Simulation summary

DD-RSH-CAM predicts that a Cr_Cd center in ordered Mg0.75Cd0.25Te (P-43m, cubic) (alloy with an ordered atomic arrangement) has a nearest-neighbor Cr-Te distance (charge state +1) of 2.70 Å, a Cr displacement from the ideal lattice site, charge state +1 of 0.12 Å, a nearest-neighbor Cr-Te distance (charge state 0) of 2.80 Å, a Cr displacement from the ideal lattice site, charge state 0 of 0.02 Å, a nearest-neighbor Cr-Te distance (charge state -1) of 2.82 Å and a Cr displacement from the ideal lattice site, charge state -1 of 0.03 Å.